DFT results

Q: What does r²SCAN+rVV10 give for glassy Ge31Se21Te48 (remark: a learned potential made the glass)?
A: The volumetric mass density is 5.01 g cm⁻³.

Task: estimate the r²SCAN+rVV10 result for glassy Hf0.77Zr0.13Lu0.05Si0.05O1.975 (remark: a learned potential made the glass).
Answer: mass per unit volume 8.544 g cm⁻³, Young modulus 138.339 GPa, average cation CN 6.302, average bond length 2.102 Å and energy of formation from the elements -3.668 eV atom⁻¹

Q: What does a learned potential give for glassy La0.51Al0.36Si0.13O1.565?
A: The density (d) is 4.782 g cm⁻³, the atom density is 67.581 atoms/nm³ and the average cation coordination is 5.586.

Task: estimate the r²SCAN+rVV10 result for amorphous Al80Zr20 oxide (remark: a learned potential made the glass).
Answer: volumetric mass density 3.78 g cm⁻³

Q: What does r2SCAN give for amorphous Zr54Ni21Cu17Si8 (remark: a learned potential made the glass)?
A: The volumetric mass density is 7.00 g cm⁻³.

Task: estimate the r²SCAN+rVV10 result for glassy Al0.43Ti0.36Hf0.21O1.785 (remark: a learned potential made the glass).
Answer: volumetric mass density 5.14 g cm⁻³

Task: estimate the r²SCAN+rVV10 result for glassy Hf0.31Si0.25Al0.22Y0.22O1.78 (remark: a learned potential made the glass).
Answer: mass per unit volume 5.602 g cm⁻³, Young modulus 106.709 GPa, average cation CN 5.465, average bond length 2.022 Å and energy of formation from the elements -3.464 eV atom⁻¹

Q: What does r2SCAN give for amorphous Fe46Co31B23 (remark: a learned potential made the glass)?
A: The mass per unit volume is 7.661 g cm⁻³, the average atomic coordination is 12.215, the average bond length is 2.435 Å and the energy of formation from the elements is -0.012 eV atom⁻¹.

Task: estimate the r²SCAN+rVV10 result for glassy Al0.65B0.35O1.5 (remark: a learned potential made the glass).
Answer: mass per unit volume 2.808 g cm⁻³, Young modulus 121.409 GPa, average cation CN 4.117, average bond length 1.702 Å and energy of formation from the elements -2.964 eV atom⁻¹

Q: What does r²SCAN+rVV10 give for glassy Sn0.55In0.26Al0.19O1.775 (remark: a learned potential made the glass)?
A: The mass per unit volume is 6.230 g cm⁻³, the Young modulus is 134.373 GPa, the average cation CN is 5.650, the average bond length is 2.056 Å and the energy of formation from the elements is -2.012 eV atom⁻¹.

Task: estimate the r²SCAN+rVV10 result for glassy Al0.51Y0.49OxNy (N/(N+O) = 0.43) (remark: a learned potential made the glass).
Answer: mass per unit volume 4.272 g cm⁻³, Young modulus 132.523 GPa, average cation CN 4.973, average bond length 2.125 Å and energy of formation from the elements -2.626 eV atom⁻¹

Q: What does r²SCAN+rVV10 give for glassy S68Sb32 (remark: a learned potential made the glass)?
A: The volumetric mass density is 3.77 g cm⁻³.